Calculated properties

Compound & Space group & Theory & Largest purely electronic Pockels coefficient rel [pm/V] \\
\hline
Ba3GeO4 & Pmn21 & r2SCAN & 0.57 \\
YVO2(SeO3)2 & Aem2 & r2SCAN & 3.47 \\
TiNb2O7 & Cm & r2SCAN & 1.44 \\
BaSrCaMgSi2O8 & P3m1 & r2SCAN & 0.09 \\
BaZn3(CO3)4 & R32 & r2SCAN & 0.58 \\
Ga3BN4 & Cm & r2SCAN & 0.70 \\
Ba4SnS5 & I4 & r2SCAN and r2SCAN+rVV10 & 0.99 \\
Ag3(PF6)F2 & C222 & r2SCAN and r2SCAN+rVV10 & 0.17 \\
AgAu2PS4 & I222 & r2SCAN and r2SCAN+rVV10 & 2.07 \\
Hf2Sb2S7 & Imm2 & r2SCAN and r2SCAN+rVV10 & 3.27 \\